Calculated properties

In2HfCl2Br4 (C2/m), (110) surface, 11.7 Å film / DFT-PBEsol / ionization potential (IP): 6.07 eV